Ta₂MoH₂ (Imm2, orthorhombic), element: H by PBEsol, harmonic => one-dimensional root mean square displacement of hydrogen atoms at 298 K (PBEsol) 0.127 Å
Ca₂ReH₆ (Fm3̄m, cubic), element: H by PBEsol, harmonic => one-dimensional root mean square displacement of hydrogen atoms at 298 K (PBEsol) 0.178 Å
Ca₂IrH₆ (Fm3̄m, cubic), element: H by PBEsol, harmonic => one-dimensional root mean square displacement of hydrogen atoms at 298 K (PBEsol) 0.155 Å